{"formula": "In2KRb3Br6", "sg": "C2/m, #12", "xc": "r2SCAN+rVV10", "conduction-band effective mass [m_e]": 0.60}
{"formula": "strontiohurlbutite (SrBe2P2O8)", "xc": "DFT-r2SCAN", "conduction-band effective mass [m_e]": 0.54}
{"formula": "Tb2BaO4", "sg": "Pnma, #62", "xc": "DFT-r2SCAN", "conduction-band effective mass [m_e]": 0.66}
{"formula": "UTl4Se4", "sg": "C2/m, #12", "xc": "r2SCAN+rVV10", "conduction-band effective mass [m_e]": 2.40}
{"formula": "C7H5O2Cl", "sg": "P-1, #2", "xc": "r2SCAN+rVV10", "conduction-band effective mass [m_e]": 4.00}
{"formula": "Re2HgSrO8", "sg": "C2/m, #12", "xc": "r2SCAN+rVV10", "conduction-band effective mass [m_e]": 1.90}
{"formula": "Gd2LiRbS4", "sg": "Cmcm, #63", "xc": "DFT-r2SCAN", "conduction-band effective mass [m_e]": 0.73}
{"formula": "ScHoS3", "sg": "Pnma, #62", "xc": "DFT-r2SCAN", "conduction-band effective mass [m_e]": 1.20}
{"formula": "Ca3MgS4", "sg": "P4/mmm", "xc": "DFT-r2SCAN", "conduction-band effective mass [m_e]": 0.47}
{"formula": "kesterite ZnAg2SiSe4", "xc": "DFT-r2SCAN", "conduction-band effective mass [m_e]": 0.15}
{"formula": "Ag3In2(AsO4)3", "sg": "C2/c", "xc": "DFT-r2SCAN", "conduction-band effective mass [m_e]": 0.32}
{"formula": "C6H10CdCl4N2", "sg": "P2_1/c, #14", "xc": "r2SCAN+rVV10", "conduction-band effective mass [m_e]": 1.10}
{"formula": "CaAgSeF", "sg": "P4/nmm", "xc": "DFT-r2SCAN", "conduction-band effective mass [m_e]": 0.32}
{"formula": "K3PaTa2O9", "sg": "P-3m1", "xc": "DFT-r2SCAN", "conduction-band effective mass [m_e]": 1.80}
{"formula": "V2AuO6", "sg": "C2/c, #15", "xc": "r2SCAN+U", "conduction-band effective mass [m_e]": 1.50}
{"formula": "RhP3O9", "sg": "Cc, #9", "xc": "DFT-r2SCAN", "conduction-band effective mass [m_e]": 8.50}
{"formula": "C14H8CdN4O4", "sg": "P2_1/c, #14", "xc": "r2SCAN+rVV10", "conduction-band effective mass [m_e]": 9.20}
{"formula": "2M-Ti2ZrCaO7", "xc": "DFT-r2SCAN", "conduction-band effective mass [m_e]": 5.60}
{"formula": "PuCaCl6", "sg": "R-3, #148", "xc": "r2SCAN+rVV10", "conduction-band effective mass [m_e]": 36.00}
{"formula": "HfGaAcO5", "sg": "C2/c, #15", "xc": "DFT-r2SCAN", "conduction-band effective mass [m_e]": 0.41}
{"formula": "NpLaN2Te", "sg": "Cmcm, #63", "xc": "DFT-r2SCAN", "conduction-band effective mass [m_e]": 2.60}
{"formula": "Rb2CuAuF6", "sg": "I4/mmm", "xc": "DFT-r2SCAN", "conduction-band effective mass [m_e]": 1.60}
{"formula": "RaIF", "sg": "P4/nmm", "xc": "r2SCAN+rVV10", "conduction-band effective mass [m_e]": 0.46}
{"formula": "pyrite-type PdF2", "xc": "DFT-r2SCAN", "conduction-band effective mass [m_e]": 3.00}